Crystal; Space group; System; Functional; Remark; Result
TiPtSe2Te2; -; sheet; WC; -; density of states N(E) averaged over approximately EF ± 0.2 eV 0.361 states/eV per atom
InAlTe3; P63/mmc; -; DFT-PBE; -; E_form -0.19 eV per atom
PbLaScO4; I4mm; +3% uniaxial strain along [001]; DFT-PBEsol; -; atomic volume 14.6 Å3/atom
Cr2OSI2; Pmm2; at 1 GPa; r²SCAN+rVV10; -; "cell length a 3.545 Å; lattice parameter b 4.402 Å; c 8.650 Å; crystallographic density Dx 4.993 g/cm3; average nearest-neighbor distance 2.359 Å; shortest Cr nearest-neighbour distance 2.154 Å"
Cd2STe; R3m; -; PET-OMat-S (machine-learned potential); without LO-TO splitting; top zone-centre optical mode 240 cm-1
Na3ScF2I4; I4/mmm; -; PET-MAD-S 1.6 (machine-learned potential); without LO-TO splitting; top zone-centre optical mode 552 cm-1
NbTiSiGe; Pm; -; DFT (LDA); -; E_form -0.62 eV per atom
ThCu4Al8; I4/mmm; -; DFT-r2SCAN; -; compression modulus 114 GPa
K3Cd2Cl7; I4/mmm; -2.25% biaxial strain in the (100) plane; DFT-r2SCAN; -; electron effective mass m* 0.46 m_0
tantala; Pmm2; +1% uniaxial strain along [001]; vdW-DF-C09; -; orientationally averaged effective hole mass (harmonic average) 1.766 m_0
NiIn3; Immm; -; DFT (LDA); -; "density of states N(E) averaged over approximately EF ± 0.2 eV 0.427 states/eV per atom; mean magnitude of the group velocity on the Fermi surface 8.884 10⁵ m/s"
lutetium monotelluride; F-43m; -; DFT-PBEsol; -; "crystallographic density Dx 6.919 g/cm3; average nearest-neighbor distance 2.868 Å; cell length a 6.623 Å; minimum nearest-neighbour distance for Lu 2.868 Å"